Computed values

r2SCAN + transition-state theory predicts that oxygen vacancy in amorphous In–Ga–Zn–O (In:Ga:Zn = 1:4:1) (remark: a learned potential made the glass; not checked against measurements) has a standard deviation over samples of the activation energy of the defect's diffusivity at charge +2, 100 to 400 °C of 0.37 eV.

DD-PBE0 + transition-state theory with r2SCAN prefactors predicts that amorphous In₂O₃ containing an H_i defect (remark: a learned potential made the glass; the activation energy is too high, to judge by measurements) has a standard deviation over samples of the activation energy of the defect's diffusivity at charge +1, 100 to 400 °C of 0.09 eV.